An added C atom (bonded to 4 C at 1.66 to 1.67 Å; 6.4 Å into the 4H-SiC from the interface at the C face (000-1) of 4H-SiC) at C on Si's site (charge 0; 6.4 Å into the 4H-SiC from the interface at the C face (000-1) of 4H-SiC) in a stack of SiO2 on the polar faces of 4H-SiC was studied in HSE06 (remark: one small model of the interface), where its C IAO charge (ground state) equals 0.10 e.